First-principles data

## SrMnIn4 [Cmcm]
r2SCAN+SOC results
orbital moment per Mn atom (M ∥ c): 0.007 μ_B
Mn orbital magnetic moment (spin quantization axis along b): 0.018 μ_B

## LaY2Co6 [P6/mmm]
r2SCAN+SOC results
orbital moment per Co atom (M ∥ c): 0.057 μ_B

## MnPt2Sn4 [R-3m]
r2SCAN+SOC results
orbital moment per Mn atom (M ∥ c): 0.014 μ_B
orbital contribution to the Mn magnetic moment with spins oriented along the a axis: 0.036 μ_B

## CrNi2Ir [I-4m2]
r2SCAN+SOC results
Cr orbital moment for magnetization along [1 −1 0]: 0.034 μ_B
orbital moment per Cr atom (M ∥ c): 0.018 μ_B

## YMnCuGe2 [I-4m2]
r2SCAN+SOC results
orbital moment per Mn atom (M ∥ c): 0.011 μ_B
orbital contribution to the Mn magnetic moment with spins oriented along the a axis: 0.013 μ_B

## Zr4FeAu [P4/mcc]
r2SCAN+SOC results
orbital contribution to the Fe magnetic moment with spins oriented along the a axis: 0.024 μ_B

## MoCr2MnAl2 [P4mm]
r2SCAN+SOC results
orbital moment per Mo atom (M ∥ c): 0.004 μ_B
orbital moment per Mn atom (M ∥ c): 0.018 μ_B
orbital contribution to the Mo magnetic moment with spins oriented along the a axis: 0.009 μ_B
orbital contribution to the Mn magnetic moment with spins oriented along the a axis: 0.017 μ_B

## Zr3Co8Al [R3m]
r2SCAN+SOC results
orbital moment per Al atom (M ∥ c): -0.003 μ_B
orbital contribution to the Al magnetic moment with spins oriented along the a axis: -0.004 μ_B

## Sr3Ta2VO9 [P-3m1]
r2SCAN+SOC results
orbital magnetic moment of tantalum with spins along [−0.27 −0.53 1]: -0.003 μ_B
orbital magnetic moment of vanadium with spins along [−0.27 −0.53 1]: -0.034 μ_B

## ThCr2Si2-type SrCo2P2
r2SCAN+SOC results
orbital contribution to the Co magnetic moment with spins oriented along the a axis: 0.009 μ_B

## Ba6ZnRu2O12 [C2/m]
r2SCAN+SOC results
orbital magnetic moment of ruthenium with spins along [1 0 0.11]: -0.010 μ_B
Ru orbital magnetic moment (spin quantization axis along b): -0.008 μ_B

## Ni15IrZn4 [P4/mmm]
r2SCAN+SOC results
orbital moment per Ir atom (M ∥ c): 0.094 μ_B
orbital contribution to the Ir magnetic moment with spins oriented along the a axis: 0.127 μ_B

## Fe7B3 [P63mc]
r2SCAN+SOC results
orbital moment per B atom (M ∥ c): -0.002 μ_B
orbital contribution to the B magnetic moment with spins oriented along the a axis: -0.002 μ_B

## CsMnIn2Br5 [I4/mcm]
r2SCAN+SOC results
orbital moment per Mn atom (M ∥ c): 0.012 μ_B
orbital contribution to the Mn magnetic moment with spins oriented along the a axis: 0.016 μ_B

## Ni2Ru [C2/m]
r2SCAN+SOC results
orbital magnetic moment of ruthenium with spins along [0.28 0 1]: 0.001 μ_B
Ru orbital moment for magnetization along [4 0 −1]: -0.006 μ_B

## Fe2Ni5Rh [Pbam]
r2SCAN+SOC results
orbital contribution to the Fe magnetic moment with spins oriented along the a axis: 0.053 μ_B
orbital contribution to the Rh magnetic moment with spins oriented along the a axis: 0.040 μ_B
Fe orbital magnetic moment (spin quantization axis along b): 0.053 μ_B
Rh orbital magnetic moment (spin quantization axis along b): 0.040 μ_B

## VMnAs [Pnma]
r2SCAN+SOC results
Mn orbital magnetic moment (spin quantization axis along b): 0.023 μ_B
orbital contribution to the Mn magnetic moment with spins oriented along the a axis: 0.023 μ_B

## CsMnMo2O8 [C2/m]
r2SCAN+SOC results
orbital magnetic moment of manganese with spins along [−0.21 1 0.67]: -0.006 μ_B

## Zr2MnFe [P4/mmm]
r2SCAN+SOC results
orbital moment per Zr atom (M ∥ c): -0.025 μ_B
orbital moment per Mn atom (M ∥ c): -0.008 μ_B
orbital moment per Fe atom (M ∥ c): 0.043 μ_B
orbital contribution to the Zr magnetic moment with spins oriented along the a axis: -0.023 μ_B
orbital contribution to the Mn magnetic moment with spins oriented along the a axis: -0.003 μ_B
orbital contribution to the Fe magnetic moment with spins oriented along the a axis: 0.040 μ_B

## RhPt9In2 [P4/mmm]
r2SCAN+SOC results
orbital moment per Rh atom (M ∥ c): -0.002 μ_B
orbital contribution to the Rh magnetic moment with spins oriented along the a axis: 0.053 μ_B

## CrCu5Ga2 [P4/mmm]
r2SCAN+SOC results
orbital contribution to the Cr magnetic moment with spins oriented along the a axis: -0.013 μ_B
orbital moment per Cr atom (M ∥ c): -0.011 μ_B

## CaFe2Ga3 [Cmcm]
r2SCAN+SOC results
orbital contribution to the Fe magnetic moment with spins oriented along the a axis: 0.056 μ_B
orbital moment per Fe atom (M ∥ c): 0.064 μ_B

## ScFe6Ga6 [Immm]
r2SCAN+SOC results
orbital contribution to the Sc magnetic moment with spins oriented along the a axis: -0.014 μ_B
orbital moment per Sc atom (M ∥ c): -0.016 μ_B

## YCo4Ge2 [P42/mnm]
r2SCAN+SOC results
orbital moment per Y atom (M ∥ c): -0.015 μ_B
orbital contribution to the Y magnetic moment with spins oriented along the a axis: -0.010 μ_B

## MnNi2Ge3 [Cmmm]
r2SCAN+SOC results
orbital moment per Mn atom (M ∥ c): 0.004 μ_B
orbital contribution to the Mn magnetic moment with spins oriented along the a axis: 0.018 μ_B

## SrFeRuGe2 [I-4m2]
r2SCAN+SOC results
orbital moment per Fe atom (M ∥ c): 0.061 μ_B
orbital moment per Ru atom (M ∥ c): -0.015 μ_B

## Ti3Mn3Ge2Si [P-62m]
r2SCAN+SOC results
orbital moment per Ti atom (M ∥ c): -0.013 μ_B
orbital moment per Mn atom (M ∥ c): 0.010 μ_B
orbital moment per Si atom (M ∥ c): 0.000 μ_B
orbital contribution to the Ti magnetic moment with spins oriented along the a axis: -0.013 μ_B
orbital contribution to the Mn magnetic moment with spins oriented along the a axis: 0.010 μ_B
orbital contribution to the Si magnetic moment with spins oriented along the a axis: -0.003 μ_B

## lenaite (AgFeS2)
r2SCAN+SOC results
orbital moment per Fe atom (M ∥ c): 0.034 μ_B
orbital contribution to the Fe magnetic moment with spins oriented along the a axis: 0.034 μ_B

## MnFePt6 [P4/mmm]
r2SCAN+SOC results
orbital moment per Mn atom (M ∥ c): 0.022 μ_B
orbital moment per Fe atom (M ∥ c): 0.069 μ_B
orbital contribution to the Mn magnetic moment with spins oriented along the a axis: 0.027 μ_B
orbital contribution to the Fe magnetic moment with spins oriented along the a axis: 0.061 μ_B

## FeNiRh2 [P4/mmm]
r2SCAN+SOC results
orbital moment per Fe atom (M ∥ c): 0.054 μ_B
orbital moment per Ni atom (M ∥ c): 0.049 μ_B
orbital moment per Rh atom (M ∥ c): 0.045 μ_B
orbital contribution to the Fe magnetic moment with spins oriented along the a axis: 0.058 μ_B
orbital contribution to the Ni magnetic moment with spins oriented along the a axis: 0.046 μ_B
orbital contribution to the Rh magnetic moment with spins oriented along the a axis: 0.053 μ_B

## RhPt3Cu [P21/m]
r2SCAN+SOC results
Rh orbital magnetic moment (spin quantization axis along b): 0.034 μ_B
Cu orbital magnetic moment (spin quantization axis along b): -0.002 μ_B
orbital magnetic moment of rhodium with spins along [0.02 0 1]: 0.033 μ_B
orbital magnetic moment of copper with spins along [0.02 0 1]: 0.001 μ_B

## ZrCoH3 [Cmcm]
r2SCAN+SOC results
orbital magnetic moment of zirconium with spins along [0.46 0.49 1]: 0.000 μ_B
orbital magnetic moment of cobalt with spins along [0.46 0.49 1]: 0.057 μ_B
orbital magnetic moment of zirconium with spins along [0.44 −0.39 1]: 0.002 μ_B
orbital magnetic moment of cobalt with spins along [0.44 −0.39 1]: 0.051 μ_B